Formula & Case & Functional & Remark & Result \\
\hline
Gd,Ce-codoped m-HfO2 (P21/c), 12.5% Gd and 6.25% Ce per cation site, compensating V_O on 3.12% of O sites & stress-free, one quasi-random Hf26Gd4Ce2O62 cell & r2SCAN+rVV10 & - & mean static permittivity (at fixed strain) 18.5; lowest principal static permittivity (at fixed strain) 16.6; middle principal static permittivity (at fixed strain) 18.4; highest principal static permittivity (at fixed strain) 20.6 \\
perovskite SrTiO3 with 1 Na for Sr and 1 F for O in 8 formula units & lowest arrangement found, stress-free, space group Cm, pseudocubic axes a ≤ b ≤ c, single domain at 0 K and fixed strain & PBEsol & the same calculation in r2SCAN+rVV10 missed its lab check; functionals disagree over twofold along one direction; the cell is polar, so this may be a frozen ferroelectric's response; omits the quantum motion that keeps real SrTiO3 non-polar & mean static permittivity 138; static permittivity along a 132; static permittivity along b 132; static permittivity along c 151 \\
polar orthorhombic (Pca21) Hf0.5Zr0.5O2 with Ga on 18.8% of the cation sites and compensating vacancies on 4.69% of the O sites & stress-free, one quasi-random Hf13Zr13Ga6O61 cell & r2SCAN+rVV10 & - & mean static permittivity (at fixed strain) 22.6; static permittivity along the long axis a (at fixed strain) 20.5; static permittivity along b (at fixed strain) 23.6; static permittivity along the polar axis c (at fixed strain) 23.6 \\
yttrium-doped Hf0.5Zr0.5O2 in the polar Pca2_1 phase, Y on 6.25% of cation sites with compensating V_O on 1.56% of O sites & stress-free, one quasi-random Hf15Zr15Y2O63 cell & LDA & - & mean static permittivity (at fixed strain) 22.8; static permittivity along the long axis a (at fixed strain) 19.9; static permittivity along b (at fixed strain) 24.4; static permittivity along the polar axis c (at fixed strain) 24.2 \\